r2SCAN+D4 predicts that NH4PCl4 (space group C2/m) has a ρ of 1.72 g/cc and an energy relative to the most stable decomposition products of 57 meV/atom.
r²SCAN gives NbTiHfB6 (space group P-6m2) a ρ of 7.69 g/cc, an energy relative to the most stable decomposition products of 14 meV/atom, a cohesive energy of 7.05 eV/atom and an electronic density of states at the Fermi level N(EF) of 0.22 per eV per atom.
GGA-PBE gives γ-lithium beryllium silicate a ρ of 2.57 g/cc, an energy relative to the most stable decomposition products of 5 meV/atom and a cohesive energy of 5.61 eV/atom. Experimentally, Li2BeSiO4 (liberite, Pc) has a density of 2.69 g/cm³ (from X-ray cell).
r²SCAN gives CaTa2O6 (space group Pmc21) a ρ of 7.12 g/cc, an energy relative to the most stable decomposition products of 28 meV/atom and a cohesive energy of 7.16 eV/atom.
GGA-PBE gives Zn8Pt4Y (space group I4/mmm) a ρ of 10.91 g/cc, an energy relative to the most stable decomposition products of 29 meV/atom, a cohesive energy of 3.23 eV/atom and an electronic density of states at the Fermi level N(EF) of 0.41 per eV per atom.
r²SCAN gives molybdenum monocarbide (MoC) (space group P6_3/mmc) a ρ of 8.83 g/cc, an energy relative to the most stable decomposition products of 113 meV/atom, a cohesive energy of 6.67 eV/atom and an electronic density of states at the Fermi level N(EF) of 0.31 per eV per atom. Measurements on MoC (phase not stated) find a density of 8.78 g/cm³ (293 K, theoretical, from lattice parameters).
GGA-PBE gives MnZnO3 (space group Pnma) a ρ of 5.92 g/cc, an energy relative to the most stable decomposition products of 96 meV/atom and a cohesive energy of 4.37 eV/atom.
r²SCAN predicts that AuPH (space group R-3m) has a ρ of 5.11 g/cc, an energy relative to the most stable decomposition products of 59 meV/atom and a cohesive energy of 3.10 eV/atom.
r²SCAN gives TiPtF6 (space group R-3) a ρ of 5.42 g/cc, an energy relative to the most stable decomposition products of 98 meV/atom and a cohesive energy of 4.57 eV/atom.
r²SCAN gives InBiTl2O4 (space group C2/c) a ρ of 8.45 g/cc, an energy relative to the most stable decomposition products of 26 meV/atom and a cohesive energy of 3.74 eV/atom.
r2SCAN+rVV10 gives AlNi2NaO6 (space group Cm) (without spin polarization) a ρ of 4.42 g/cc and a cohesive energy of 4.88 eV/atom.
GGA-PBE predicts that CsCl-type CoFe has a ρ of 8.28 g/cc, an energy relative to the most stable decomposition products of -6 meV/atom, a cohesive energy of 5.03 eV/atom and an electronic density of states at the Fermi level N(EF) of 0.72 per eV per atom. Experiment gives it a density of 8.2 g/cm³ (wairauite).
r2SCAN+rVV10 gives Pt3BrCl5 (space group P21) a ρ of 6.66 g/cc and a cohesive energy of 3.43 eV/atom.
r²SCAN gives Be4PO2N3 (space group Cmc2_1) a ρ of 3.15 g/cc, an energy relative to the most stable decomposition products of 13 meV/atom and a cohesive energy of 5.74 eV/atom.
r²SCAN predicts that ellisite (Tl3AsS3) (space group R3m) has a ρ of 6.72 g/cc, an energy relative to the most stable decomposition products of 6 meV/atom and a cohesive energy of 2.97 eV/atom. As measured, it has a density of 7.04 g/cm³ (ellisite, X-ray density, X-ray diffraction).
r²SCAN gives tetragonal potassium trifluorocuprate(II) (space group I4/mcm) a ρ of 4.00 g/cc and a cohesive energy of 3.87 eV/atom.
GGA-PBE predicts that Rb2NaCrF6 (space group Fm-3m) has a ρ of 3.80 g/cc, an energy relative to the most stable decomposition products of -37 meV/atom and a cohesive energy of 4.20 eV/atom.
r2SCAN+rVV10 gives YbCN2 (space group R-3m) a ρ of 6.33 g/cc and a cohesive energy of 5.89 eV/atom.
GGA-PBE predicts that lithium rhenate(VII) (LiReO4) (space group Cm) has a ρ of 2.57 g/cc, an energy relative to the most stable decomposition products of 21 meV/atom and a cohesive energy of 5.57 eV/atom. Measurements on LiReO4 (phase not stated) find a density of 4.61 g/cm³.
r²SCAN predicts that NiCs2As2 (space group Pnma) has a ρ of 4.70 g/cc, an energy relative to the most stable decomposition products of 13 meV/atom and a cohesive energy of 2.88 eV/atom.
r²SCAN predicts that Co2AsO4F (space group I4_1/amd) has a ρ of 4.69 g/cc, an energy relative to the most stable decomposition products of 7 meV/atom and a cohesive energy of 4.56 eV/atom.
r²SCAN predicts that triclinic hilgardite (Ca2B5O9Cl·H2O) (space group P1) has a ρ of 2.68 g/cc, an energy relative to the most stable decomposition products of -3 meV/atom and a cohesive energy of 6.05 eV/atom. Experimentally, it has a density of 2.71 g/cm³ (hilgardite, triclinic, single crystal).
r²SCAN gives α-AgVO3 (space group C2/c) a ρ of 4.76 g/cc, an energy relative to the most stable decomposition products of 5 meV/atom and a cohesive energy of 5.06 eV/atom. Measurements on AgVO3 (orthorhombic) find a density of 5200 kg/m³.
r2SCAN+rVV10 gives CdPtB2O6 (space group R-3) a ρ of 6.93 g/cc, an energy relative to the most stable decomposition products of 3 meV/atom and a cohesive energy of 5.53 eV/atom.
GGA-PBEsol predicts that half-Heusler TiPtGe (space group F-43m) has a ρ of 10.11 g/cc.
r²SCAN predicts that TiFeB4 (space group P6/mmm) has a ρ of 5.09 g/cc, an energy relative to the most stable decomposition products of 88 meV/atom, a cohesive energy of 6.24 eV/atom and an electronic density of states at the Fermi level N(EF) of 0.23 per eV per atom.
r2SCAN+rVV10 gives Cu2KSe2 (space group I4/mmm) a ρ of 5.15 g/cc, an energy relative to the most stable decomposition products of -28 meV/atom, a cohesive energy of 3.56 eV/atom and an electronic density of states at the Fermi level N(EF) of 0.50 per eV per atom.
GGA-PBE predicts that cubic Laves phase Be2Nb has a ρ of 5.29 g/cc, a cohesive energy of 5.00 eV/atom and an electronic density of states at the Fermi level N(EF) of 0.57 per eV per atom. In the lab, it shows a density of 5.279 g/cm³ (X-ray density).
r2SCAN+rVV10 gives thorium nitride iodide (ThNI) (space group P4/nmm) a ρ of 7.92 g/cc, an energy relative to the most stable decomposition products of -370 meV/atom and a cohesive energy of 6.26 eV/atom.
r2SCAN+U predicts that VCsF3 (space group R-3m) has a ρ of 4.78 g/cc and an energy relative to the most stable decomposition products of -16 meV/atom.
r²SCAN gives CsYCdSe3 (space group Cmcm) a ρ of 4.93 g/cc, an energy relative to the most stable decomposition products of -8 meV/atom and a cohesive energy of 3.86 eV/atom. In the lab, it shows a density of 5.114 g/cm³ (orthorhombic, 153 K, calculated from X-ray cell).
r²SCAN gives Cu2LaGe2 (space group I4/mmm) a ρ of 7.55 g/cc, an energy relative to the most stable decomposition products of -58 meV/atom, a cohesive energy of 4.50 eV/atom and an electronic density of states at the Fermi level N(EF) of 0.29 per eV per atom.